Calculated properties

InHgO in Pmmm, at 15 GPa / PBE / density of states N(E) averaged over approximately EF ± 0.4 eV: 0.352 states/eV per atom